Simulation summary

Within r²SCAN, Au₄La₃Zn₂ (C2/m, No. 12) is found to have a field gradient Vzz (Zn) of 10.1 ×10²¹ V/m², a field gradient's asymmetry (Zn) of 0.02, a quadrupole coupling size (Zn) of 29.9 MHz and a highest NQR line (Zn) of 8.96 MHz.
AgCs₂NbSe₄ (Fddd, No. 70) was studied in r2SCAN+rVV10, where its field gradient Vzz (Cs) equals 1.65 ×10²¹ V/m², its field gradient's asymmetry (Cs) equals 0.38, its quadrupole coupling size (Cs) equals 0.137 MHz, its highest NQR line (Cs) equals 0.029 MHz, its field gradient Vzz (Ag) equals -4.44 ×10²¹ V/m² and its field gradient's asymmetry (Ag) equals 0.21.